Computed values

Calculations on orthorhombic SrZrO3 (space group #62) (+1% biaxial strain in the (100) plane) with AM05 yield a theoretical band gap of 3.6 eV.
With r2SCAN+D3(BJ)-ATM, we obtain for C22H18N4O6S2 (space group #14) (+1.5% uniaxial strain along [100]) (remark: doubtful) a hole mass (harmonic mean over directions) of 4.868 m_e.
With r2SCAN+rVV10, we obtain for Co5Pd3 (space group #160) a net magnetic moment of 1.3 μB per atom.
With r²SCAN, we obtain for Hf3Pd (space group Pm-3n) a volume of 20 Å³ per atom.
With r²SCAN, we obtain for orthorhombic BaSi2 (space group Pnma) (+1.5% biaxial strain in the (010) plane) a hole mass (harmonic mean over directions) of 0.558 m_e, an energy relative to the unstrained cell of 2.317 meV/atom and a mean in-plane stress, positive in tension of 0.853 GPa.
Calculations on PuGa (space group I4/mmm) with GGA-PBEsol yield a density of states within about 0.2 eV of the Fermi level of 2.243 states/eV per atom, a spin polarisation near the Fermi level of 81.33 % and a largest spin moment on one atom of 5.253 μB.
With r2SCAN+D3(BJ), we obtain for Cu2TeBr6 (space group R-3) (remark: without LO-TO splitting) a highest zone-center phonon frequency of 204 cm⁻¹.
Calculations on Pu2Pt2Pb (space group #127) with r²SCAN yield a formation energy of -1.0 eV per atom.
With PET-OMat-S (machine-learned potential), we obtain for In2AlSe4 (space group #82) a formation energy of -0.6 eV per atom.
Calculations on SrBiSeS (space group R3m) with GGA-PBEsol yield a volume of 27 Å³ per atom.
Calculations on MnNi5 (space group #12) with GGA-PBEsol yield a volume of 11 Å³ per atom.
With HSE, we obtain for Mn2FePtNi8 (space group #8) a theoretical band gap of 0.0 eV.
With GGA-PBEsol, we obtain for GdIn4 (space group #11) a mean distance from the Gd site to its 12 nearest neighbours of 3.277 Å.
With r2SCAN+D3(BJ), we obtain for C6H8N2O2Te (space group #14) (remark: doubtful: it includes the strain energy of another functional's geometry) a formation energy of -0.2 eV per atom.
With r²SCAN, we obtain for RhCo5 (space group #189) a density of states within about 0.2 eV of the Fermi level of 0.750 states/eV per atom, a spin polarisation near the Fermi level of -70.67 %, a shear modulus (Hill average) of 88.61 GPa, a Young's modulus (Hill average) of 235.9 GPa, an elastic constant C11 of 345.9 GPa and an elastic constant C12 of 207.5 GPa.
With GGA-PBEsol, we obtain for In5GaTe8 (space group I-4) a formation energy of -0.2 eV per atom.